First-principles data

Within DFT (r2SCAN), an O atom (bonded to 1 In and 2 Ga; 3.08 Å from the defect) at an O vacancy holding one H (charge -1; as H on metal; the missing O was bonded to 2 In and 2 Zn; nearest metals Zn at 1.8 Å, In at 2.1 Å, Zn at 2.1 Å, In at 2.4 Å and Ga at 3.3 Å) in a-InGaZnO4 model prepared by cooling at 270 K/ps (remark: such values missed their lab check; a learned potential made the glass; it may ionize in a larger cell; metals trap two of the electrons, and in HSE06 such forms are almost never as stable as charge +1) is found to have a NQCC C_Q for ¹⁷O of 4.89 MHz and an EFG asymmetry parameter η of 0.09.